RPBE predicts that a 2-atom Ni cluster on bare TiN(100) (lowest form found, unreacted with the surface) (remark: the same calculation in r2SCAN+rVV10 missed its lab check) has an Eb/n relative to isolated adatoms (positive = attractive) of 0.52 eV, a dissociation energy for loss of one atom as an isolated adatom of 1.04 eV, an excess energy per atom relative to the bulk metal of 1.42 eV and an Eb/n relative to isolated gas-phase atoms (positive = bound) of 2.71 eV.
RPBE predicts that Ru(0001)-supported Cu6 cluster (lowest form found, unreacted with the surface) (remark: the same calculation in r2SCAN+rVV10 missed its lab check) has an Eb/n relative to isolated adatoms (positive = attractive) of 0.22 eV, a dissociation energy for loss of one atom as an isolated adatom of 0.34 eV, an excess energy per atom relative to the bulk metal of 0.03 eV, an Eb/n relative to isolated gas-phase atoms (positive = bound) of 3.01 eV, a reaction energy for dissociation into adsorbed fragments of 4 and 2 atoms of 0.53 eV and a reaction energy for dissociation into adsorbed fragments of 3 and 3 atoms of 0.48 eV.
r²SCAN+rVV10 gives Ni 4-mer on Si(111) with a complete CH3 termination of one CH3 on every top Si atom (lowest form found, unreacted with the surface) (remark: this method missed its lab check; an atom lies within the surface; may include a change of the surface itself; includes the cost of raising sunken adatoms to the surface; the flat form isn't level) an Eb/n relative to isolated adatoms (positive = attractive) of -0.10 eV and a dissociation energy for loss of one atom as an isolated adatom of -0.82 eV.
GGA-PBEsol predicts that a cluster of 2 cobalt atoms on an octahedrally coordinated (1T) PtSe2 monolayer (lowest form found, unreacted with the surface) (remark: the same calculation in r2SCAN+rVV10 missed its lab check; rests on an intact structure that is metastable against reacting with the surface) has an Eb/n relative to isolated adatoms (positive = attractive) of 0.15 eV, a dissociation energy for loss of one atom as an isolated adatom of 0.29 eV, an excess energy per atom relative to the bulk metal of 2.60 eV and an Eb/n relative to isolated gas-phase atoms (positive = bound) of 3.22 eV.
HSE06+D3(BJ)//r²SCAN+rVV10 gives a 4-atom Ta cluster on the bare α-Al2O3(0001) surface (lowest form found, unreacted with the surface) (remark: the same calculation in r2SCAN+rVV10 missed its lab check; the flat form isn't level) an Eb/n relative to isolated adatoms (positive = attractive) of 1.89 eV, an Eb/n relative to isolated gas-phase atoms (positive = bound) of 5.56 eV and a reaction energy for dissociation into adsorbed fragments of 2 and 2 atoms of 4.14 eV.
rev-vdW-DF2 gives Rh_6 on low-temperature (α) cristobalite SiO2(101), 4.9 Cl·nm⁻² (lowest form found, unreacted with the surface) (remark: the same calculation in r2SCAN+rVV10 missed its lab check; may include a change of the surface itself; an atom lies within the surface; rests on an intact structure that is metastable against reacting with the surface) an Eb/n relative to isolated adatoms (positive = attractive) of 1.88 eV, a dissociation energy for loss of one atom as an isolated adatom of 2.45 eV, an excess energy per atom relative to the bulk metal of 2.57 eV, an Eb/n relative to isolated gas-phase atoms (positive = bound) of 3.54 eV, a reaction energy for dissociation into adsorbed fragments of 4 and 2 atoms of 3.95 eV and a reaction energy for dissociation into adsorbed fragments of 3 and 3 atoms of 5.32 eV.
RPBE gives a supported Ni_2 cluster on bare θ-TaN(0001), Ta-terminated (lowest form found, unreacted with the surface) (remark: the same calculation in r2SCAN+rVV10 missed its lab check) an Eb/n relative to isolated adatoms (positive = attractive) of -0.02 eV, a dissociation energy for loss of one atom as an isolated adatom of -0.04 eV, an excess energy per atom relative to the bulk metal of -0.41 eV and an Eb/n relative to isolated gas-phase atoms (positive = bound) of 4.54 eV.
GGA-PBEsol predicts that Ni6 on S-deficient monolayer MoS2 (freestanding, one S vacancy per 16 top S sites) (lowest form found, unreacted with the surface) (remark: the same calculation in r2SCAN+rVV10 missed its lab check; each separated part has a vacancy of its own; the flat form isn't level) has an Eb/n relative to isolated adatoms (positive = attractive) of -0.43 eV, a reaction energy for dissociation into adsorbed fragments of 4 and 2 atoms of -0.38 eV and a reaction energy for dissociation into adsorbed fragments of 3 and 3 atoms of -1.31 eV.
RPBE predicts that Ta(110)-supported Mo3 cluster (lowest form found, unreacted with the surface) (remark: the same calculation in r2SCAN+rVV10 missed its lab check) has an Eb/n relative to isolated adatoms (positive = attractive) of 0.32 eV, a dissociation energy for loss of one atom as an isolated adatom of 0.51 eV, an excess energy per atom relative to the bulk metal of 0.63 eV and an Eb/n relative to isolated gas-phase atoms (positive = bound) of 5.02 eV.